First-principles data

At the PET-OMat-S (machine-learned potential) level, Al3GaS4Se2 (Cm, no. 8) shows a volume of 25 Å³ per atom.